Q: What does HSE give for a film with its surfaces parallel to the (110) planes of ZrAg₄ (roughly 14 Å in thickness, corresponding to a {210} face of the cubic parent)?
A: The density of states within about 0.2 eV of the Fermi energy is 0.287 states/eV per atom.

Task: estimate the SCAN result for β-ZrMo₂O₈.
Answer: strong-absorption edge at α = 10 × 10⁴ cm⁻¹ 3.667 eV, 589 nm reflectivity 17.49 %, optical constant n at 589 nm 2.438, k at 589 nm 0.000, optical constant n at 193 nm 2.033 and k at 193 nm 1.237

Q: What does GGA-PBEsol give for a film with its surfaces parallel to the (101̄0) planes of Sc₃As₂S (~10 Å thick ({211} of the parent cubic lattice), outermost Sc replaced by Bi)?
A: The density of states within about 0.2 eV of the Fermi energy is 0.271 states/eV per atom.

Q: What does r²SCAN give for a double perovskite Ca₂CrSbO₆(010) slab (t_film = 8.3 Å)?
A: The workfunction is 4.84 eV.

Task: estimate the MS-B86bl result for AgInSe₂ (R3̄m).
Answer: computed E_gap (HOMO-LUMO) 0.000 eV

Q: What does HISS give for V₄Pd₅ (I4/mmm)?
A: The density of states within about 0.2 eV of the Fermi energy is 0.807 states/eV per atom.

Task: estimate the BEEF-vdW result for In₃Se₄ (R3̄m).
Answer: density of states within about 0.4 eV of the Fermi energy 0.232 states/eV per atom

Q: What does GGA-PBEsol give for the (100) surface of GaAl2AsSb2 (I-4m2) (8.5 Å film)?
A: The specific surface energy is 0.63 J m⁻².

Task: estimate the rev-vdW-DF2 result for a neutral missing nickel atom (v_Ni) (next to 6 Cu, 2 Ni and 4 Sn) in Ni₃Cu₃Sn₂ (Pmmm) (32 atoms/cell).
Answer: density of states within about 0.4 eV of the Fermi energy 0.504 states/eV per atom

Task: estimate the GGA-PBEsol result for HfSnS₄ (P2₁/m).
Answer: computed E_gap 1.11 eV

Task: estimate the PET-MAD-S 1.6 (machine-learned potential) result for a Ta₂WAl(110) slab (P4/mmm) (t_film = 9.4 Å).
Answer: specific surface energy 2.48 J m⁻²

Q: What does r²SCAN give for a molybdenum atom occupying a vanadium lattice site (Mo_V) (site 1 of 2) in Ta₂NbV₂N₅ (P3m1) (on 1 of 8 sublattice sites)?
A: The substitution energy is 1.34 eV.

Task: estimate the SOGGA result for MgZn₂S₂Se (Imm2).
Answer: computed smallest direct gap 2.022 eV

Task: estimate the r²SCAN+D3(BJ)-ATM result for a cadmium atom occupying a vanadium lattice site (Cd_V) in zircon-type LuVO₄ (I4₁/amd) (on 1 of 6 sublattice sites).
Answer: total magnetization of the cell 3 μ_B and largest local magnetic moment (spin contribution) 0.564 μ_B

Q: What does r²SCAN give for NbWMoCo₅ (Amm2)?
A: The density of states within about 0.4 eV of the Fermi energy is 0.879 states/eV per atom, the spin polarization near the Fermi level is -8.36 % and the largest local magnetic moment (spin contribution) is 1.407 μ_B.

Task: estimate the r²SCAN+SOC result for HfZr₃C₄ (R3̄m).
Answer: density of states within about 0.4 eV of the Fermi energy 0.135 states/eV per atom